Relaxed structures from a DFT study of Si2Cl6 adsorbed on α-cristobalite SiO2(101) with 4.9 F per nm²

They can include metastable forms and reference structures, such as a clean host or a free molecule. Learned potentials proposed many of the starting structures, and made any amorphous part.

A slab (Cl6F8H8O56Si34), relaxed in r2SCAN+rVV10 with the first 40 atoms held:
112
Lattice="12.8567 0 0 -2.0524 12.6918 0 0 0 29" pbc="T T F"
H 7.08 2.814 5
H 3.353 5.987 5
H -0.375 9.16 5
H 8.755 12.333 5
H 1.73 0.184 5.474
H 10.859 3.357 5.474
H 7.132 6.53 5.474
H 3.405 9.703 5.474
O 5.86 1.102 6.332
O 2.133 4.275 6.332
O 11.262 7.448 6.332
O 7.535 10.621 6.332
Si 6.589 2.542 6.355
Si 2.862 5.715 6.355
Si -0.866 8.888 6.355
Si 8.264 12.061 6.355
Si 2.254 0.294 6.843
O 9.267 0.518 6.773
Si 11.383 3.467 6.843
O 5.539 3.691 6.773
Si 7.656 6.64 6.843
O 1.812 6.864 6.773
Si 3.929 9.813 6.843
O 10.941 10.037 6.773
O 0 2.816 6.898
O 9.129 5.989 6.898
O 5.402 9.162 6.898
O 1.675 12.335 6.898
Si 5.232 0.017 7.345
O 2.383 1.84 7.29
Si 1.505 3.19 7.345
O 11.512 5.013 7.29
Si 10.634 6.363 7.345
O 7.785 8.186 7.29
Si 6.907 9.536 7.345
O 4.058 11.358 7.29
O 7.806 2.577 7.414
O 4.078 5.75 7.414
O 0.351 8.923 7.414
O 9.48 12.096 7.414
Si 9.104 1.718 7.845
Si 5.377 4.891 7.845
Si 1.649 8.065 7.844
Si 10.778 11.238 7.845
O 10.408 2.673 7.866
O 6.679 5.847 7.865
O 2.953 9.019 7.865
O -0.775 12.192 7.866
O 5.261 0.646 8.834
O 1.535 3.816 8.835
O 10.668 6.993 8.833
O 6.941 10.168 8.833
O 8.901 1.122 9.329
O 5.179 4.288 9.327
O 1.442 7.475 9.329
O 10.573 10.643 9.329
Si 4.698 0.372 10.321
O 0.23 2.111 10.321
Si 0.978 3.544 10.324
O 9.359 5.279 10.301
Si 10.104 6.714 10.318
O 5.625 8.457 10.291
Si 6.375 9.888 10.318
O 1.896 11.632 10.309
O 3.656 1.531 10.732
O -0.064 4.706 10.73
O 9.058 7.872 10.725
O 5.334 11.048 10.729
Si 9.508 1.276 10.82
Si 5.783 4.447 10.82
Si 2.047 7.633 10.821
Si -1.68 10.796 10.821
O 10.977 0.613 10.894
O 7.255 3.792 10.903
O 3.516 6.968 10.885
O -0.211 10.132 10.893
O 9.658 2.831 11.231
O 5.922 6.007 11.213
O 2.197 9.187 11.234
O -1.531 12.35 11.237
Si 12.485 0.992 11.31
Si 8.767 4.166 11.303
Si 5.028 7.338 11.283
Si 1.297 10.517 11.303
O 5.909 0.401 11.387
O 2.189 3.581 11.39
O 11.307 6.744 11.392
O 7.578 9.911 11.392
O 8.518 0.509 11.83
Si 3.497 2.734 11.8
O 4.803 3.67 11.828
Si -0.234 5.908 11.796
O 1.054 6.868 11.828
Si 8.893 9.072 11.794
O 10.187 10.026 11.829
Si 5.167 12.251 11.795
F 5.091 7.921 12.746
F 12.523 1.557 12.776
F 8.829 4.741 12.766
F 1.332 11.091 12.767
F 3.295 2.139 13.235
F -0.425 5.316 13.233
F 8.698 8.476 13.23
F 4.968 11.662 13.232
Cl 3.091 5.596 14.12
Cl 6.374 5.551 14.655
Cl 2.997 9.266 14.827
Si 4.573 6.082 15.443
Cl 6.27 9.265 15.457
Si 4.491 8.394 15.899
Cl 4.27 5.029 17.154
Cl 4.101 8.653 17.879

A slab (Cl6F8H8O56Si34), relaxed in r2SCAN+rVV10 with the first 40 atoms held:
112
Lattice="12.8567 0 0 -2.0524 12.6918 0 0 0 29" pbc="T T F"
H 7.08 2.814 5
H 3.353 5.987 5
H -0.375 9.16 5
H 8.755 12.333 5
H 1.73 0.184 5.474
H 10.859 3.357 5.474
H 7.132 6.53 5.474
H 3.405 9.703 5.474
O 5.86 1.102 6.332
O 2.133 4.275 6.332
O 11.262 7.448 6.332
O 7.535 10.621 6.332
Si 6.589 2.542 6.355
Si 2.862 5.715 6.355
Si -0.866 8.888 6.355
Si 8.264 12.061 6.355
Si 2.254 0.294 6.843
O 9.267 0.518 6.773
Si 11.383 3.467 6.843
O 5.539 3.691 6.773
Si 7.656 6.64 6.843
O 1.812 6.864 6.773
Si 3.929 9.813 6.843
O 10.941 10.037 6.773
O 0 2.816 6.898
O 9.129 5.989 6.898
O 5.402 9.162 6.898
O 1.675 12.335 6.898
Si 5.232 0.017 7.345
O 2.383 1.84 7.29
Si 1.505 3.19 7.345
O 11.512 5.013 7.29
Si 10.634 6.363 7.345
O 7.785 8.186 7.29
Si 6.907 9.536 7.345
O 4.058 11.358 7.29
O 7.806 2.577 7.414
O 4.078 5.75 7.414
O 0.351 8.923 7.414
O 9.48 12.096 7.414
Si 9.104 1.718 7.846
Si 5.378 4.893 7.844
Si 1.648 8.064 7.845
Si 10.778 11.237 7.845
O 10.408 2.673 7.866
O 6.681 5.848 7.865
O 2.953 9.018 7.866
O -0.775 12.192 7.866
O 5.261 0.643 8.834
O 1.533 3.813 8.837
O 10.667 6.991 8.834
O 6.941 10.167 8.832
O 8.899 1.124 9.33
O 5.183 4.306 9.332
O 1.438 7.47 9.329
O 10.575 10.641 9.33
Si 4.7 0.351 10.319
O 0.234 2.093 10.312
Si 0.978 3.528 10.324
O 9.387 5.257 10.305
Si 10.115 6.699 10.322
O 5.646 8.427 10.278
Si 6.378 9.868 10.314
O 1.904 11.608 10.299
O 3.651 1.503 10.734
O -0.068 4.683 10.74
O 9.061 7.846 10.739
O 5.326 11.015 10.734
Si 9.503 1.262 10.825
Si 5.785 4.45 10.826
Si 2.052 7.614 10.819
Si -1.678 10.785 10.823
O 10.975 0.605 10.892
O 7.259 3.801 10.899
O 3.523 6.956 10.873
O -0.208 10.125 10.896
O 2.194 9.166 11.242
O -1.536 12.337 11.246
Si 12.483 0.982 11.308
O 9.645 2.811 11.256
Si 8.772 4.159 11.312
O 5.914 5.999 11.266
Si 5.027 7.339 11.295
Si 1.303 10.502 11.304
O 5.912 0.377 11.382
O 2.189 3.56 11.389
O 11.327 6.742 11.386
O 7.585 9.897 11.385
O 8.519 0.474 11.825
Si 3.498 2.714 11.792
O 4.801 3.65 11.811
Si -0.226 5.891 11.8
O 1.077 6.832 11.833
Si 8.894 9.056 11.795
O 10.192 10.005 11.828
Si 5.165 12.222 11.796
F 5.052 7.971 12.734
F 12.522 1.557 12.77
F 8.835 4.75 12.768
F 1.348 11.084 12.763
F 3.303 2.126 13.232
F -0.429 5.309 13.239
F 8.691 8.471 13.236
F 4.963 11.633 13.232
Cl 6.724 2.271 14.147
Cl 3.537 5.333 14.371
Cl 6.713 6.205 14.862
Si 5.15 5.15 15.613
Si 5.852 2.937 15.869
Cl 4.305 1.727 16.371
Cl 7.251 2.921 17.344
Cl 4.629 5.865 17.443

A slab (Cl6F8H8O56Si34), relaxed in r2SCAN+rVV10 with the first 40 atoms held:
112
Lattice="12.8567 0 0 -2.0524 12.6918 0 0 0 29" pbc="T T F"
H 7.08 2.814 5
H 3.353 5.987 5
H -0.375 9.16 5
H 8.755 12.333 5
H 1.73 0.184 5.474
H 10.859 3.357 5.474
H 7.132 6.53 5.474
H 3.405 9.703 5.474
O 5.86 1.102 6.332
O 2.133 4.275 6.332
O 11.262 7.448 6.332
O 7.535 10.621 6.332
Si 6.589 2.542 6.355
Si 2.862 5.715 6.355
Si -0.866 8.888 6.355
Si 8.264 12.061 6.355
Si 2.254 0.294 6.843
O 9.267 0.518 6.773
Si 11.383 3.467 6.843
O 5.539 3.691 6.773
Si 7.656 6.64 6.843
O 1.812 6.864 6.773
Si 3.929 9.813 6.843
O 10.941 10.037 6.773
O 0 2.816 6.898
O 9.129 5.989 6.898
O 5.402 9.162 6.898
O 1.675 12.335 6.898
Si 5.232 0.017 7.345
O 2.383 1.84 7.29
Si 1.505 3.19 7.345
O 11.512 5.013 7.29
Si 10.634 6.363 7.345
O 7.785 8.186 7.29
Si 6.907 9.536 7.345
O 4.058 11.358 7.29
O 7.806 2.577 7.414
O 4.078 5.75 7.414
O 0.351 8.923 7.414
O 9.48 12.096 7.414
Si 9.104 1.718 7.845
Si 5.376 4.891 7.845
Si 1.651 8.066 7.845
Si 10.778 11.238 7.845
O 10.408 2.673 7.866
O 6.68 5.846 7.866
O 2.953 9.021 7.864
O -0.775 12.192 7.865
O 5.258 0.644 8.835
O 1.536 3.816 8.834
O 10.66 6.989 8.835
O 6.94 10.17 8.832
O 8.899 1.123 9.33
O 5.172 4.292 9.328
O 1.46 7.476 9.331
O 10.575 10.643 9.33
Si 4.696 0.368 10.321
O 0.229 2.104 10.311
Si 0.971 3.54 10.319
O 9.345 5.275 10.304
Si 10.094 6.708 10.319
O 5.63 8.45 10.287
Si 6.374 9.885 10.315
O 1.896 11.627 10.31
O 3.657 1.53 10.734
O -0.078 4.697 10.721
O 9.053 7.868 10.731
O 5.328 11.041 10.727
Si 9.502 1.275 10.823
Si 5.775 4.448 10.82
Si 2.054 7.63 10.829
Si -1.681 10.796 10.824
O 10.973 0.616 10.897
O 7.242 3.779 10.899
O 3.526 6.975 10.921
O -0.212 10.134 10.904
O 9.645 2.829 11.239
O 5.929 6.003 11.223
O -1.537 12.349 11.241
Si 12.482 0.993 11.308
Si 8.751 4.163 11.305
Si 5.045 7.343 11.302
O 2.189 9.183 11.252
Si 1.296 10.518 11.315
O 5.908 0.398 11.387
O 2.178 3.577 11.389
O 11.3 6.733 11.389
O 7.579 9.915 11.387
O 8.515 0.499 11.83
Si 3.488 2.735 11.797
O 4.784 3.687 11.833
Si -0.24 5.899 11.788
O 1.055 6.848 11.813
Si 8.888 9.071 11.796
O 10.185 10.022 11.829
Si 5.164 12.244 11.791
F 12.525 1.568 12.771
F 8.797 4.739 12.767
F 5.145 7.926 12.757
F 1.34 11.112 12.77
F 3.287 2.149 13.236
F -0.425 5.294 13.222
F 8.689 8.483 13.233
F 4.959 11.651 13.228
Cl -0.723 8.538 14.176
Cl 2.821 5.954 14.449
Cl 3.162 9.243 14.875
Si 2.394 7.537 15.664
Si 0.095 7.84 15.916
Cl -0.805 6.104 16.449
Cl -0.188 9.241 17.362
Cl 3.2 7.183 17.495
